First-principles data

[vdW-DF-C09] (110)-oriented tetragonal RhCu₄Al₅ surface (P4/m, tetragonal), 18.6 Å thick: WF = 4.08 eV
[DFT-r2SCAN] (101̄0)-oriented hexagonal close-packed Ba surface, 3.8 Å thick: WF = 2.27 eV [measured: Ba (Im-3m): work function = 2.52 eV (approximate, photoelectric threshold)]
[DFT-r2SCAN] Hf₂VS₄Te₂, 2D sheet: WF = 5.77 eV
[DFT-r2SCAN] (001)-oriented cubic NpSb surface (Fm3̄m, cubic), 9.2 Å thick: WF = 3.88 eV
[DFT-HSE06] (112̄0)-oriented rhombohedral ordered Mg₁.₅Zn₁.₅La surface (R3m, rhombohedral), 7.5 Å thick: WF = 3.45 eV
[SOGGA] (100)-oriented tetragonal Zr₂Co₂Al surface (P4/mbm, tetragonal), 3.4 Å thick: WF = 3.20 eV
[DFT-r2SCAN] (110)-oriented cubic ScCoPtGa surface (F4̄3m, cubic), 4.3 Å thick (remark: doubtful): WF = 3.68 eV
[DFT-PBEsol] GaSnBi, film, in (110) orientation,, approximately 12 Å thick, with Al on the outermost Ga sites: WF = 4.09 eV
[DFT-PBEsol] Y₂OBr₂, 2D sheet: WF = 4.26 eV
[DFT-PBEsol] (010)-oriented monoclinic Ag₂Al surface (P2₁/m, monoclinic), 10.4 Å thick: WF = 4.22 eV
[DFT-PBEsol] TiNiSb (F-43m), (110) surface, 6.2 Å film: WF = 4.34 eV
[DFT (LDA)] (010)-oriented monoclinic Y₂Cu₂Ga surface (C2/c, monoclinic), 5.4 Å thick: WF = 2.80 eV
[rVV10] NbWS3Se (P21/m), sheet, 2 layers: WF = 5.73 eV
[DFT-HSE06] MgZrPd2 (P4/mmm), (110) surface, 9.1 Å film: WF = 3.87 eV
[DFT-PBEsol] BiSb₂GaSe₆, Zn atom occupying a Ga lattice site in a sheet, 1 of 4 replaced (remark: doubtful): WF = 5.45 eV
[DFT-r2SCAN] (110)-oriented tetragonal ScRh₄ surface (I4/m, tetragonal), 12.9 Å thick: WF = 4.70 eV
[r2SCAN+rVV10] (110)-oriented orthorhombic Zr₅In₃ surface (Fmmm, orthorhombic), 10.2 Å thick: WF = 4.23 eV
[DFT (LDA)] rhombohedral Ag₂MoBr₆ (R3̄, rhombohedral), 2D sheet, 2 monolayers: WF = 6.01 eV
[DFT-HSE06] (001)-oriented orthorhombic Ta₈Pt surface (Fmmm, orthorhombic), 20.5 Å thick: WF = 4.84 eV
[MGGAC] (110)-oriented cubic TaIrZn₂ surface (F4̄3m, cubic), 13.1 Å thick (remark: doubtful: the cells may differ in a second way, such as a distortion that only some of them made, so their differences needn't come from the stated change): WF = 4.80 eV
[MS-B86bl] (111)-oriented cubic Fe₃As surface (Pm3̄m, cubic), 4.1 Å thick: WF = 4.30 eV
[DFT-PBEsol] (101)-oriented tetragonal SrRuPF surface (P4/nmm, tetragonal), 14.5 Å thick: WF = 3.99 eV
[DFT (LDA)] (001)-oriented tetragonal Hf₂NbC₃ surface (I4/mmm, tetragonal), 20.4 Å thick: WF = 3.90 eV
[AM05] YPdBC, film, in (100) orientation,, film thickness ~9 Å, plane indexed on the ordered lattice: WF = 3.43 eV
[vdW-DF3-opt2] (101̄0)-oriented hexagonal Cu₅Al surface (P6̄2m, hexagonal), 7.6 Å thick: WF = 4.84 eV
[DFT-PBEsol] (001)-oriented orthorhombic MnRhP surface (Pnma, orthorhombic), 3.5 Å thick: WF = 4.24 eV
[DFT-HSE06] WRuB4 (P-6m2), (11-20) surface, 8.7 Å film: WF = 4.82 eV
[v2-sregTM] (100)-oriented tetragonal CaRhSb₂ surface (P4/nmm, tetragonal), 8.6 Å thick: WF = 3.95 eV
[vdW-DF-cx] VMo₄Si₃, film, in (101) orientation,, ≈11-Å-thick layer with the outermost Mo substituted by Nb, indices in the ordered crystal's lattice basis: WF = 3.85 eV
[r2SCAN+D3(BJ)] (001)-oriented tetragonal LaPd₄Sn₆ surface (I4̄2m, tetragonal), 5.0 Å thick: WF = 4.35 eV
[r2SCAN+SOC] Zr2PbC (P63/mmc), (11-20) surface, 5.1 Å film: WF = 3.25 eV
[DFT-r2SCAN] (100)-oriented tetragonal MgScHf surface (P4/nmm, tetragonal), 11.1 Å thick: WF = 3.24 eV